Computed values

crystal	system	method	closest phosphorus–fluorine distance, charge state +1 [Å]	Δr(P) from the lattice site, q = +1 [Å]	closest phosphorus–magnesium distance, charge state -1 [Å]	Δr(P) from the lattice site, q = -1 [Å]	closest phosphorus–magnesium distance, charge state -2 [Å]	Δr(P) from the lattice site, q = -2 [Å]
tetragonal magnesium fluoride	P_{F}	r²SCAN	1.78	0.83	2.26	0.30	2.31	1.12